GGA-PBE run on InGaY2N4 [P-42m], +1.5% biaxial strain in the (100) plane finished: energy relative to the unstrained cell = 2.204 meV/atom, mean in-plane stress, positive in tension = 1.446 GPa
PBE+U run on monoclinic RbKMnO2 [C2/c] finished: largest spin moment on one atom = 4.460 μB
vdW-DF-C09 run on cubic Cs2TlMnF6 [Fm-3m] finished: volume = 18.4 Å³ per atom
r²SCAN run on hexagonal Ag2CuAl [P-6m2], at a pressure of 4 GPa finished: density of states within about 0.2 eV of the Fermi level = 0.196 states/eV per atom
PET-OMat-S+D3(BJ) (machine-learned potential) run on trigonal Ga2SiTe [P3m1] finished: volume = 25.5 Å³ per atom
LDA run on HfSnO4 [Cmmm] finished: lowest optical phonon at the zone centre (negative if imaginary) = 117.7 cm⁻¹, mean electronic relative permittivity = 4.482, long-wavelength refractive index (mean over directions) = 2.117
rSCAN run on L12 yttrium trialuminide finished: density of states within about 0.2 eV of the Fermi level = 0.280 states/eV per atom, mean Fermi velocity = 8.681 10⁵ m/s
GGA-PBE run on monoclinic Li2TaNbO6 [C2], +1.5% strain along the [010] axis, no transverse cell relaxation finished: mean distance to the nearest neighbour = 1.981 Å, shortest distance from Li to its first shell of neighbours = 2.037 Å, longest distance from Li to its first shell of neighbours = 2.098 Å
LDA run on tetragonal potassium nickel trifluoride [P4/mmm], at a pressure of 1.5 GPa finished: net moment = 0.00 μB per atom
MACE-MPA-0 (machine-learned potential) run on monoclinic HfTiN2O [Cm] finished: energy of formation = -2.06 eV per atom
rev-vdW-DF2 run on hexagonal ReSSe [P63mc] (remark: doubtful: it includes the strain energy of another functional's geometry) finished: energy of formation = -0.25 eV per atom
GGA-PBEsol run on tetragonal Sr2MgGe2O7 [P-421m], -0.5% uniaxial deformation along [001] (remark: doubtful) finished: hole mass (harmonic mean over directions) = 5.589 m_e